DFT results

* DyIr2Si2 [P4/nmm], 193Ir Mössbauer spectrum: DFT-r2SCAN mean isomer shift δ with respect to metallic iridium 0.74 mm/s
* La5Sn3N [P63/mcm]: DFT-r2SCAN percentage of solar radiation absorbed by an opaque slab 54 %, VLT (10 nm film) 27 %, width of the energy range where the principal components of Re ε differ in sign 0.00 eV, interband ε_2 averaged over 800–2500 nm 22